* Mg2O4Si (space group Fd-3m): OFR2 formation enthalpy -2.8 eV/atom [experiment: formation enthalpy = -2127 kJ/mol (ringwoodite, 298 K)]
* cesium potassium silver antimonide Cs3K2AgSb2 (space group R-3m): r²SCAN (remark: doubtful) mh* (harmonic average over directions) 1.242 m0
* Hf-Au compound HfAu3 (space group I4/mmm): r²SCAN basal-plane ρλ 10.14 10⁻¹⁶ Ω m², out-of-plane (c-axis) ρλ product 16.25 10⁻¹⁶ Ω m²
* Y2Pt2Cd (space group C2/m): PET-OMAD-S (machine-learned potential) maximum zone-centre phonon frequency ω_max of the modelled cell 199.2 cm⁻¹
* N2SeTi2 (space group P-3m1), in the unit cell of Zr2N2Se: HSE density of electronic states g(E) within roughly 0.2 eV on either side of the Fermi level 0.143 states/eV per atom
* Heusler InMgPd2: HSE (remark: doubtful: it includes the strain energy of another functional's geometry) formation enthalpy -0.8 eV/atom
* cadmium zinc selenide Cd3Zn4Se7 (space group R3m): DFT-LDA formation enthalpy -0.6 eV/atom
* scheelite LuO4V: GGA-PBEsol C33 232.0 GPa, C44 59.09 GPa, Poisson's ratio (Voigt–Reuss–Hill average) 0.330, longitudinal acoustic velocity (polycrystalline average) 5.855 km/s, transverse wave speed cT in a polycrystalline solid 2.947 km/s, Debye temperature (elastic) 439.3 K